compound; space group; system; experimental value; functional; result
SrPd2In; Pmma, no. 51; -; -; r2SCAN meta-GGA; "density 7.551 g/cm³; mean distance to the nearest neighbour 2.802 Å; lattice constant a 5.658 Å; lattice constant b 4.464 Å; lattice constant c 7.232 Å; shortest distance from Pd to another atom 2.683 Å"
W2CoPd4Cu; P4/mmm, no. 123; -; -; r2SCAN meta-GGA; "density 13.36 g/cm³; mean distance to the nearest neighbour 2.696 Å; lattice constant a 3.813 Å; lattice constant c 7.830 Å; mean distance from the Pd site to its 12 nearest neighbours 2.720 Å"
V2Se5; Pmmn; -; -; HSE06+D3; "density 4.037 g/cm³; mean distance to the nearest neighbour 2.241 Å; lattice constant a 4.457 Å; lattice constant b 14.50 Å; lattice constant c 6.325 Å; mean distance from the Se site to its first shell of neighbours 2.378 Å"
Pt5Au; P-62m, no. 189; -; -; DFT (PBEsol); "density 21.03 g/cm³; mean distance to the nearest neighbour 2.742 Å; lattice constant a 4.776 Å; lattice constant c 4.687 Å; mean distance from the Au site to its 12 nearest neighbours 2.805 Å"
Hf3Ni4; I4/mmm, no. 139; -; -; r2SCAN meta-GGA; "density 12.08 g/cm³; mean distance to the nearest neighbour 2.617 Å; lattice constant a 3.251 Å; lattice constant c 20.03 Å; mean distance from the Hf site to its first shell of neighbours 2.911 Å"
α-O; C2/m; -1% uniaxial strain along [010]; unstrained O2 (α, C2/m): density 1538 kg/m³; HSE06+D3; "density 1.414 g/cm³; shortest distance from O to its first shell of neighbours 1.209 Å; longest distance from O to its first shell of neighbours 1.209 Å; mean transverse strain 0.223 %"
PdNi3; I4/mmm, no. 139; -; -; r2SCAN meta-GGA; "density 9.989 g/cm³; mean distance to the nearest neighbour 2.546 Å; lattice constant a 3.610 Å; lattice constant c 14.41 Å; mean distance from the Pd site to its 12 nearest neighbours 2.551 Å"
LiO2I; P42/ncm, no. 138; -; -; rev-vdW-DF2; "density 4.921 g/cm³; mean distance to the nearest neighbour 1.980 Å; lattice constant a 5.043 Å; lattice constant c 8.801 Å; mean distance from the I site to its 2 nearest neighbours 1.967 Å"
Cs2O; Pnma; -; Cs2O (anti-CdCl2 type, R-3m): density 4.6 g/cm³ (powder, directly observed, not X-ray density); r2SCAN meta-GGA; "density 5.033 g/cm³; mean distance to the nearest neighbour 2.743 Å; lattice constant a 7.035 Å; lattice constant b 5.382 Å; lattice constant c 9.823 Å; shortest distance from Cs to another atom 2.724 Å"
Cs2NaIrO6; Fm-3m; -; -; DFT (PBEsol); "density 6.016 g/cm³; mean distance to the nearest neighbour 2.157 Å; lattice constant a 8.604 Å; mean distance from the Na site to its 6 nearest neighbours 2.443 Å"
CrFeH; Pmma; -; -; DFT (PBEsol); "density 7.916 g/cm³; mean distance to the nearest neighbour 1.804 Å; lattice constant a 4.077 Å; lattice constant b 2.568 Å; lattice constant c 4.362 Å; mean distance from the Cr site to its 4 nearest neighbours 1.846 Å"
HfV4C4P; I4/mmm, no. 139; -; -; r2SCAN meta-GGA; "density 6.928 g/cm³; mean distance to the nearest neighbour 2.021 Å; lattice constant a 3.208 Å; lattice constant c 21.48 Å; mean distance from the V site to its 6 nearest neighbours 2.214 Å"
PdAuSn6; R-3; -; -; r2SCAN meta-GGA; "density 8.476 g/cm³; mean distance to the nearest neighbour 2.696 Å; lattice constant a 6.590 Å; lattice constant c 15.87 Å; mean distance from the Pd site to its 6 nearest neighbours 2.681 Å"
ordered Mn2HgSe0.5Te2.5; Cm, no. 8; -; -; r2SCAN meta-GGA; "density 5.760 g/cm³; mean distance to the nearest neighbour 2.707 Å; lattice constant a 16.60 Å; lattice constant b 4.508 Å; lattice constant c 10.69 Å; β of the conventional cell 105.4 °"
Ru7Ge3Si; P-6m2; -; -; r2SCAN meta-GGA; "density 9.742 g/cm³; mean distance to the nearest neighbour 2.470 Å; lattice constant a 4.117 Å; lattice constant c 11.07 Å; mean distance from the Ru site to its first shell of neighbours 2.730 Å"
ordered Zr0.5Ti0.5Ta6W; Fm-3, no. 202; +3% strain applied along the [110] axis; -; r2SCAN meta-GGA; "density 15.09 g/cm³; mean distance to the nearest neighbour 2.693 Å; shortest distance from W to its first shell of neighbours 2.893 Å; longest distance from W to its first shell of neighbours 3.031 Å; mean transverse strain -1.110 %"
SrMgZnSi2; P4/nmm, no. 129; -; -; r2SCAN meta-GGA; "density 3.745 g/cm³; mean distance to the nearest neighbour 2.676 Å"
Cd7In3O2; Cmmm, no. 65; -; -; r2SCAN meta-GGA; "density 7.412 g/cm³; mean distance to the nearest neighbour 2.531 Å; lattice constant a 5.032 Å; lattice constant b 29.66 Å; lattice constant c 3.492 Å; mean distance from the Cd site to its first shell of neighbours 2.436 Å"
Mg7S2Se2Te3; R3m, no. 160; -; -; r2SCAN meta-GGA; "density 3.270 g/cm³; mean distance to the nearest neighbour 2.576 Å; lattice constant a 4.291 Å; lattice constant c 74.06 Å; mean distance from the Mg site to its 4 nearest neighbours 2.638 Å"
TiTcNiAl; F-43m; -; -; r2SCAN meta-GGA; "density 7.156 g/cm³; mean distance to the nearest neighbour 2.593 Å; lattice constant a 5.989 Å; mean distance from the Ni site to its 8 nearest neighbours 2.593 Å"
Y2N3; P-3m1, no. 164; -; -; DFT (PBEsol); "density 5.247 g/cm³; mean distance to the nearest neighbour 2.321 Å; lattice constant a 3.783 Å; lattice constant c 5.612 Å; mean distance from the Y site to its 7 nearest neighbours 2.402 Å"
Hf5Ni3; P4/mmm, no. 123; -; -; r2SCAN meta-GGA; "density 12.87 g/cm³; mean distance to the nearest neighbour 2.743 Å; lattice constant a 3.158 Å; lattice constant c 13.83 Å; mean distance from the Hf site to its first shell of neighbours 2.998 Å"
AuInSnTe4; I-4, no. 82; -; -; HSE06 hybrid DFT; "density 6.480 g/cm³; mean distance to the nearest neighbour 2.771 Å; lattice constant a 6.244 Å; lattice constant c 12.37 Å; mean distance from the Au site to its 4 nearest neighbours 2.759 Å"
Pb3SrTa2Se9; P-3m1, no. 164; -; -; HSE06 hybrid DFT; "density 6.264 g/cm³; mean distance to the nearest neighbour 2.667 Å; lattice constant a 7.183 Å; lattice constant c 10.57 Å; mean distance from the Se site to its first shell of neighbours 2.609 Å"